Simulation summary

Compound, Space group, System, Method, Cell parameter a [Å], Unit-cell edge length c [Å], Density ρ [g/cc], Mean NN distance [Å], Minimum distance from P to its nearest neighbors [Å], Maximum distance from P to its first-shell neighbors [Å]
Al4P3As, No. 115, -1% equibiaxial strain in (001), r2SCAN, 3.866, 11.15, 2.748, 2.376, 2.369, 2.370